cubic NbO (Pm-3m)
functional: MN12-SX
theoretical band-gap energy: 0.00 eV
experiment: band gap 0 eV (NaCl type, a metal, no gap)

Cu3AlS4 (I-42m)
functional: DFT (r2SCAN)
remark: doubtful: the average over energy may be far from the value at the Fermi level itself, and can even change the other way
electronic DOS in a window of about ±0.2 eV centered on the Fermi energy: 0.698 states/eV per atom